Calculations on gaseous InCl3(thf) (name: trichloro(tetrahydrofuran)indium) with ωB97M-V//ωB97X-D3(BJ) yield an In 5s weight in the excess-electron MO of the fragmented anion of 40 %, a Cl 3p weight in the excess-electron MO of the fragmented anion of 32 %, an In 5p weight in the excess-electron MO of the fragmented anion of 20 %, a proportion of the fragmented anion's extra-electron orbital not accounted for by shells occupied in the isolated atoms of 6 % and a r.m.s. radius of the captured electron's orbital in the anion after dissociation of 2.1 Å.